Computed values

## rhombohedral Be$_{17}$Hf$_{2}$ [R$\bar{3}$m], neutral Be vacancy (12-fold site), 38-atom cell
DFT-r2SCAN results
N(E) within ~0.4 eV of E$_{F}$: 0.176 states/eV per atom

## GeSi3C3Sn [Pm]
DFT (LDA) results
N(E) within ~0.4 eV of E$_{F}$: 0.105 states/eV per atom